First-principles data

We ran GGA-PBEsol on ScIr3B2 (P6/mmm) (wavelength: 633, thickness: 10) and found that its mean absorption cross section per unit volume of a small sphere in water at wavelengths from 400 to 700 nm is 10.2 μm² per μm³, its mean absorption cross section per unit volume of a small sphere in water at wavelengths from 700 to 1350 nm is 3.8 μm² per μm³ and its average interband ε$_2$ from 800 to 2500 nm is 17.6. We ran r²SCAN on lanthanum rhodium arsenide (LaRh$_5$As$_2$) (Immm) and found that its cell volume per atom is 17 Å³/atom. When zinc-blende GaSb (F$\bar{4}$3m) is calculated with HSEsol, the total magnetic moment per atom is 0.0 μB per atom. We ran r²SCAN on scandium iron germanide (ScFe$_6$Ge$_6$) (P6/mmm) and found that its total magnetic moment per atom is 0.0 μB per atom. When Nb5GaC2 (Immm) is calculated with time-dependent r2SCAN, the main EELS peak energy (TDDFT) is 21.7 eV. When a (10$\bar{1}$0)-oriented surface of Ba$_3$CaGa$_3$ intermetallic (P6$_3$/mmc) is calculated with r²SCAN, the work function Φ is 2.1 eV. We ran evGW0 from r2SCAN on Cd$_5$Te$_4$S (P3m1) and found that its lowest direct quasiparticle bandgap at the evGW₀ level is 1.34 eV. We ran r2SCAN's bands fitted to HSE06's (with spin-orbit coupling) on bismuth scandium telluride (BiScTe$_3$) (P2/m) (temperature: 600, bands: hse06, carriers: electrons, doping: 19) and found that its bandgap of the input band structure (HSE06 with SOC) is 0.65 eV. We ran r²SCAN on radium aluminum oxide (RaAl$_4$O$_7$) (Pnma) and found that its crystal density is 4.49 g/cm^3, its E$_{compound}$ − E$_{competing}$ phases is 19 meV/atom and its atomization energy per atom is 6.26 eV atom⁻¹. When Ti$_8$C$_2$N$_3$ (C2/m) is calculated with isotropic Eliashberg theory in r2SCAN, the isotropic Eliashberg T$_c$ (r2SCAN, SOC-corrected where applicable) is 0.2 K. We ran HSE on CaNiSi2O6 (C2/c) and found that its thermal-conductivity-weighted median phonon mean free path at room temperature from HSE06 BTE calculations is 24.5 nm and its fractional four-phonon scattering rate Γ$_4$/Γ$_{tot}$ of heat-carrying phonons at room temperature from the HSE06 Boltzmann transport equation (BTE) is 7.1 %. When the (010) surface of AgPtAsS2 (Cmc21) is calculated with r2SCAN+rVV10, the specific surface energy is 0.8 J/m^2.